Calculated properties

| Crystal | Space group | Case | Theory | Remark | Result |
|---|---|---|---|---|---|
| AlTlIr<sub>4</sub>Mn<sub>2</sub> | P4/mmm, no. 123 | - | rVV10 | not the ground state | DOS near E<sub>F</sub> (about ±0.2 eV) 0.588 states/eV per atom; spin polarisation in the vicinity of the Fermi level 34.46 %; Hill shear modulus 81.30 GPa; Young's modulus (Voigt–Reuss–Hill average) 213.3 GPa; elastic modulus C<sub>11</sub> 287.3 GPa; elastic modulus C<sub>12</sub> 115.0 GPa |
| AlCdCsP<sub>2</sub> | C2/m, no. 12 | - | r²SCAN | - | electron band mass 0.23 m0 |
| Ba3SrNi2Sb2O12 | P-4m2 | - | r²SCAN | doubtful: a missing or small moment may come from starting with too little spin, or none | E<sub>f</sub> -2.14 eV/atom |
| FeTl<sub>2</sub>BiO<sub>6</sub> | R3, no. 146 | - | MACE-MPA-0 (machine-learned potential) | not the ground state | volume per atom 14.3 A^3/atom |
| SrMgSi | Pnma | - | r²SCAN | - | calculated direct band gap 0.267 eV |
| Nb<sub>2</sub>SbO<sub>7</sub>F | Cmmm, no. 65 | under biaxial strain of +1.5% in the (001) plane | r²SCAN | - | electron band mass 0.33 m0 |
| D019 GaFe<sub>3</sub> | P6<sub>3</sub>/mmc, no. 194 | - | GAM | - | net magnetization 1.94 μ_B/atom |
| Cu<sub>3</sub>Pt<sub>2</sub> | R-3m, no. 166 | - | r²SCAN | - | E<sub>f</sub> -0.06 eV/atom |
| Pd<sub>8</sub>Sc | I4/mmm, no. 139 | - | SevenNet-0 (machine-learned potential) | without LO-TO splitting | highest-frequency Γ mode without LO–TO splitting 166 cm⁻¹ |
| PbIn<sub>3</sub>Ru<sub>2</sub> | Pmma, no. 51 | - | HSE06 | doubtful: it includes the strain energy of another functional's geometry | E<sub>f</sub> -0.03 eV/atom |
| Al2S3 | I41md | - | r²SCAN | - | hole effective mass (harmonic mean over directions) 0.867 m0; Hill shear modulus 22.26 GPa; Young's modulus (Voigt–Reuss–Hill average) 55.03 GPa; elastic modulus C<sub>11</sub> 88.14 GPa; elastic modulus C<sub>12</sub> 12.17 GPa |
| Pb<sub>3</sub>CdSSe<sub>3</sub> | Amm2, no. 38 | ordered Pm structure | HSE06 | - | calculated electronic band gap 0.78 eV |